amorphous InGaZnO4 of low density (5.24 g/cm³), O atom (bonded to 1 In, 1 Ga and 1 Zn; 2.71 Å from the defect) at an O vacancy (charge 0; the missing O was bonded to 1 In, 1 Ga and 1 Zn; nearest metals Zn at 1.6 Å, Ga at 1.8 Å, In at 2.5 Å, Zn at 2.6 Å and In at 3.1 Å)
functional: r2SCAN meta-GGA
remark: not checked against measurements; a learned potential made the glass; with the core hole its sign may differ
initial-state O 1s core-level binding energy shift relative to the O average in the defect-free film: -0.06 eV
O 1s BE shift (initial state only, same atom, defective minus pristine): -0.03 eV

amorphous In-Ga-Zn oxide (In:Ga:Zn = 1:3:2), O atom (bonded to 1 In and 2 Ga; 2.91 Å from the defect) at an O vacancy holding two H (charge +2; as one H on metal and a hydroxyl; the missing O was bonded to 2 Ga and 1 Zn; nearest metals Ga at 1.9 Å, Ga at 2.0 Å, Zn at 2.9 Å, Ga at 3.3 Å and Ga at 3.3 Å)
functional: r2SCAN meta-GGA
remark: not checked against measurements; a learned potential made the glass; without the cell's charged background, about 0.2 eV higher per unit of positive charge; with the core hole its sign may differ
initial-state O 1s core-level binding energy shift relative to the O average in the defect-free film: 0.34 eV
O 1s BE shift (initial state only, same atom, defective minus pristine): 0.16 eV